Computed values

crystal	symmetry	case	functional	remark	result	expt.
Li4Cr3NiO8	No. 166	-	DFT-PBEsol	not the ground state	density 4.503 g/cm^3; average distance from each atom to its closest neighbor 2.002 Å; cell parameter a 5.769 Å; unit cell dimension c 14.22 Å; mean bond length between the Cr site and its 6 nearest neighbours 1.967 Å	-
Ge3N4	No. 220	uniaxial strain ε = -1.2% along [110]	DFT-PBEsol	-	density 5.784 g/cm^3; average distance from each atom to its closest neighbor 1.844 Å; smallest first-neighbour distance of nitrogen 1.842 Å; d_max from N to its first coordination shell 1.849 Å; average transverse strain 0.340 %	unstrained Ge3N4 (rhombohedral, R-3): density 5.25 g/cm³ (pycnometry)
vacancy-ordered double perovskite K2SnBr6	No. 225	+0.75% isotropic strain within the (001) plane	DFT-PBEsol	-	density 3.835 g/cm^3; average distance from each atom to its closest neighbor 2.857 Å; smallest first-neighbour distance of tin 2.607 Å; d_max from Sn to its first coordination shell 2.614 Å; relative change in the (001) interplanar spacing -0.831 %	unstrained K2SnBr6 (phase not stated): density 3.783 g/cm³
Co3Bi2P2	No. 12	-	DFT-PBE	-	density 8.823 g/cm^3; average distance from each atom to its closest neighbor 2.333 Å; cell parameter a 10.58 Å; b-axis length 8.008 Å; unit cell dimension c 7.711 Å; conventional unit-cell parameter β 130.8 degrees	-